We ran DFT (r2SCAN) on coesite NOP and found that its average volume per atom is 10.3 A^3/atom. When GePt3 [R-3c, rhombohedral] (spin-paired calculation) is calculated with r2SCAN+rVV10, the E_f is -0.30 eV per atom. We ran DFT (r2SCAN) on Mo5SiSb2 [I4/mcm] and found that its volumetric mass density is 9.57 g/cc, its ΔE vs. competing phases is 254 meV atom⁻¹, its cohesive energy per atom is 4.65 eV per atom and its DOS at EF is 0.92 per eV per atom. We ran r2SCAN on Mg-doped GaSb (10^18.95 cm⁻³) grown at 600 °C with an anion share of 0.5 and found that its common logarithm of the number of holes per cubic centimeter is 19.00 and its dopant chemical potential relative to saturation is -0.277 eV. When GaHf2Sb3 [P-4m2, tetragonal] is calculated with r2SCAN+rVV10, the average volume per atom is 21.9 A^3/atom. When the (100) surface of NaB2O2N [Fmm2] is calculated with r2SCAN+rVV10, the γ_surf is 0.14 J/m^2. When Gd5Pt3 [P63/mcm] is calculated with DFT (r2SCAN), the max. atomic moment is 7.24 μB, the magnetisation μ0M is 2.23 T, the absolute value of the spin polarization at EF is 31 % and the FM stabilisation energy against the most favourable competing order is 6 meV per magnetic atom. When vacancy-ordered double perovskite K2TiCl6 [Fm-3m] is calculated with evGW0 from PBE, the Eg^dir (evGW₀) is 5.36 eV. We ran r2SCAN+rVV10 on the (001) Au4Ca2Y3 surface [I4/mmm, tetragonal] and found that its E_vac − EF is 3.24 eV. We ran DFT (r2SCAN) on HfLi2O3 [C2/m, monoclinic] and found that its theoretical energy band gap is 5.16 eV. When Na3O4V [Pnma, orthorhombic] is calculated with DFT (r2SCAN), the volumetric mass density is 3.09 g/cc, the ΔE vs. competing phases is 17 meV atom⁻¹ and the cohesive energy per atom is 4.73 eV per atom. In the lab, Na3O4V (cubic) shows a density of 2.722 g/cm³. We ran r2SCAN+rVV10 on ZrRhBi [F-43m] and found that its net magnetic moment μ is 0.00 μB per atom. When the (100) FO3TeY surface [P21/m, monoclinic] is calculated with HSE06, with the vacuum from r2SCAN+rVV10, the IP (HSE06) is 7.49 eV and the HSE06 electron affinity is 3.06 eV. When Ir on Si(110) is calculated with PBEsol line-up and work functions (HSE06 valence edge cancels), the index of interface behaviour S is 0.10. When GeHg2O4 [Fddd, orthorhombic] is calculated with DFT (r2SCAN), the ε_elec from r2SCAN is 4.77. We ran the study of a defect (r2SCAN, against HSE06's band edges) on an oxygen substitutional on fluorine (O_F) in F2Hg3S2 [I213, cubic] and found that its hν_max of the emission band is 1.14 eV and its classical capture barrier is 0.56 eV.